We ran RPBE on rescaled r2SCAN geometries on cleavage fracture on a (100) plane decorated with Mo_Cu substitutional defects in Cu (Fm-3m, #225) (3.92 Mo atoms/nm² (1 per 4 primitive surface cells), charge-neutral supercell, cleaved between atomic layers 1.79 Å apart) (remark: not checked against measurements) and found that its rigid ΔW_sep per Mo atom (doped minus pure crystal) is 0.68 eV, its rigid-block cohesive strength estimated at the separation of maximum traction in r2SCAN is 20.5 GPa and its estimated change in peak cohesive stress (σ_max − σ_max,pure)/σ_max,pure at the r2SCAN peak-traction opening is 12.5 %.